Simulation summary

Ca₃ScPt₄ (P4/mmm, tetragonal) was studied in r2SCAN meta-GGA, where its interband ε2 (0.5 eV) equals 39, its interband ε2 (0.75 eV) equals 39, its interband ε2 (1 eV) equals 62, its interband ε2 (1.25 eV) equals 42, its interband ε2 (1.5 eV) equals 25 and its interband ε2 (2 eV) equals 11.
LaY₃Al₂ (Pmc2₁, orthorhombic) was studied in r2SCAN meta-GGA, where its colour CIELAB (L*) equals 78, its colour CIELAB (a*) equals 1, its colour CIELAB (b*) equals 2 and its colour CIELAB (C*) equals 3.
Within r2SCAN meta-GGA, Pd7Pt4Cu (P-3m1) is found to have a states at the Fermi level of 1.51 per eV per atom.
Within r2SCAN meta-GGA, NaLiNpO₄ (Imma, orthorhombic) is found to have an electron mass (along b) of 2.1 m_e.
Within r²SCAN+U, RbCrMoF6 (C2/c) is found to have a largest spin moment within a sphere of 3.16 μB.
Within r2SCAN meta-GGA, MoPd3 (R-3m) is found to have an elastic constant (C11) of 297 GPa, an elastic constant (C12) of 214 GPa, an elastic constant (C13) of 120 GPa, an elastic constant (C33) of 364 GPa, an elastic constant (C44) of 63.1 GPa and an elastic constant (C14) of 27.7 GPa.
TaPd₆Cu (P4/mmm, tetragonal) was studied in r2SCAN meta-GGA, where its states at the Fermi level equals 0.67 per eV per atom.
Within r²SCAN+rVV10, Ge₂O₃(SO₄) (Pmn2₁, orthorhombic) is found to have a mean Bader charge (Ge) of 2.56 e, a mean Bader charge (S) of 3.97 e and a mean Bader charge (O) of -1.30 e.
Within r2SCAN meta-GGA, GdTbZn₂As₂O₂ (P4mm, tetragonal) is found to have a volume of 17.4 Å³ per atom.
Within r2SCAN meta-GGA, La₂Pd₃Zn₅ (Ibam, orthorhombic) is found to have a width of hyperbolic range of 0.00 eV and a mean interband ε2 from 800 to 2500 nm of 51.
Within r2SCAN meta-GGA, the 99Ru Mössbauer spectrum of ScRuZn4 (F-43m) is found to have an isomer shift against Ru metal (Ru) of -0.62 mm/s and a quadrupole coupling (Ru) of 0.00 mm/s.
Within r²SCAN+rVV10, Sr3GaP3 (Cmce) is found to have a hole mass (along c) of 0.41 m_e, a hole mass (along b) of 1.3 m_e and a hole mass (along a) of 1.9 m_e.
Within r²SCAN+U shifted to the HSE06 gap, La₄Ti₅Si₄O₂₂ (C2/m, monoclinic) is found to have a refractive index at 589 nm (at 38° from a) of 1.66, a refractive index at 589 nm (at 38° from b) of 1.86 and a refractive index at 589 nm (perpendicular to the ab plane) of 2.06.
Within r2SCAN meta-GGA, ScTiB₄ (P6/mmm, hexagonal) is found to have a nearest neighbours (B–B) of 1.77 Å, a nearest neighbours (Ti–B) of 2.39 Å and a nearest neighbours (Sc–B) of 2.52 Å.
NbPd₈Al₂ (C2/m, monoclinic) was studied in r2SCAN meta-GGA, where its bulk modulus equals 182 GPa.
Within r2SCAN meta-GGA, BaPtAsO₆ (P312, trigonal) is found to have a colour CIELAB (L*) of 43, a colour CIELAB (a*) of 9, a colour CIELAB (b*) of 0.00 and a colour CIELAB (C*) of 9.